DFT results

C at an interstitial site near the interface between (11-20)-oriented 4H-SiC and its SiO<sub>2</sub> overlayer, 4.7 Å into the amorphous SiO2 from interface 1, bonded to 2 O + 1 Si at charge +2, bonded to 1 O + 2 Si at charge -2 / DFT (r2SCAN) (remark: one site in one model; includes a wider rearrangement of the stack; not converged with the cell's size; its depth differs with its charge; the same calculation in HSE06 missed its lab check) / thermodynamic transition level ε(0/-1) relative to the 4H-SiC valence band maximum: 2.13 eV